First-principles data

Formula & Symmetry & System & Theory & Remark & Result \\
\hline
aluminum nitride (AlN) & - & substitutional Na impurity at the Al site, net magnetization 2 μB (q = +2), 3 μB (q = +1) & HISS & the spin is unsure; may be a broken-symmetry spin state & mass-weighted displacement ΔQ between the charge states (+2/+1) 1.16 amu^½ Å; largest displacement of an atom between the charge states (+2/+1) 0.11 Å \\
α-alumina & R-3c & N at an interstitial site, net magnetization 0 μB (q = +3), 1 μB (q = +2) & HISS & the same atoms are lower as another defect & mass-weighted displacement ΔQ between the charge states (+3/+2) 4.07 amu^½ Å; largest displacement of an atom between the charge states (+3/+2) 0.59 Å \\
zinc oxide (ZnO) & - & substitutional Mo impurity at the Zn site, net magnetization 1 μB (q = +3), 2 μB (q = +2) & DD-r2SCAN & - & mass-weighted displacement ΔQ between the charge states (+3/+2) 2.67 amu^½ Å; largest displacement of an atom between the charge states (+3/+2) 0.20 Å \\
wurtzite GaN & P63mc & Ge on Ga's site next to a vacancy of N, net spin 1 μB at charge +1 and 0 μB at charge 0 & HISS & - & mass-weighted displacement ΔQ between the charge states (+1/0) 2.13 amu^½ Å; largest displacement of an atom between the charge states (+1/0) 0.12 Å \\